Computed values

Crystal	System	Functional	Remark	Result
O_Mo defect at a depth of 2.3 Å in Mo/Si-terminated tetragonal MoSi2(110)	oxygen relaxes away from the ideal site	RPBE on rescaled rev-vdW-DF2 geometries	the same calculation in rev-vdW-DF2 missed its lab check on pure metals	ΔE for host + H2O(g) → host with O replacing one Mo + H2(g) + Mo(s) 3.97 eV; E_seg (vs. equivalent site 4.6 Å deep, negative when this site is preferred) -0.29 eV
single W_Si defect 1.5 Å beneath the Si-terminated IrSi(011) surface	lattice constants ordered b < a < c	RPBE on rescaled rev-vdW-DF2 geometries	the same calculation in rev-vdW-DF2 missed its lab check on pure metals; a whole plane shifted sideways, so it may depend on the slab's size	W_Si defect formation energy with chemical potentials from solid W and solid Si 2.04 eV
Al/Co-terminated CoAl(110) with one Al atom 4.1 Å below the surface replaced by B	-	rev-vdW-DF2	this method missed its lab check on pure metals	substitution energy E_sub with BH3 gas minus 3/2 H2 as the B reservoir and solid Al as the Al reservoir 0.78 eV
titanium replacing one host atom in the outermost plane of the niobium (110) surface	-	r2SCAN+rVV10 on rescaled rev-vdW-DF2 geometries	the same calculation in rev-vdW-DF2 missed its lab check on pure metals	Ti_Nb defect formation energy with chemical potentials from solid Ti and solid Nb -0.06 eV; E_seg (vs. equivalent site 4.6 Å deep, negative when this site is preferred) -0.13 eV
single I_Si defect 6.1 Å beneath the Si-terminated CoSi2(111) surface	-	r2SCAN+rVV10 on rescaled rev-vdW-DF2 geometries	the same calculation in rev-vdW-DF2 missed its lab check on pure metals; the thin clean slab is slightly more stable with its upper planes slid	ΔE for host + HI(g) → host with I replacing one Si + ½ H2(g) + Si(s) 3.80 eV
Ru/Si-terminated CsCl-type RuSi(110) with one Ru atom replaced by F at a depth of 0.2 Å	fluorine relaxes away from the ideal site	r2SCAN+rVV10 on rescaled rev-vdW-DF2 geometries	the same calculation in rev-vdW-DF2 missed its lab check on pure metals	ΔE for host + HF(g) → host with F replacing one Ru + ½ H2(g) + Ru(s) 0.65 eV; E_seg (vs. equivalent site 4.2 Å deep, negative when this site is preferred) -3.75 eV
Sn in place of one Co atom 4.3 Å below the Co/Si-terminated CoSi(100) surface	-	rev-vdW-DF2	this method missed its lab check on pure metals; the clean slab may be magnetic	substitution energy (Sn taken from solid α-Sn, Co returned to ferromagnetic solid Co) 4.74 eV
Br-doped Al(111) (one substitutional dopant, site 2.4 Å below the surface)	bromine relaxes away from the ideal site	rev-vdW-DF2	this method missed its lab check on pure metals; a whole plane shifted sideways, so it may depend on the slab's size	ΔE for host + HBr(g) → host with Br replacing one Al + ½ H2(g) + Al(s) 1.25 eV; E_seg (vs. equivalent site 4.7 Å deep, negative when this site is preferred) -0.43 eV